DFT results

a freestanding (111) film of cubic-phase CeO2 (fluorite, space group Fm-3m) with a thickness of 3 cation layers (before adsorption) was studied in r²SCAN+rVV10 (remark: not checked against measurements), where its surface stress f along the 7.67 Å cell axis (f > 0 for tension) equals 3.60 N/m, its surface stress ⊥ 7.67 Å cell edge (+ tensile, − compressive) equals 3.60 N/m and its magnitude of the surface shear stress along the 7.67 Å cell edge equals 0.00 N/m.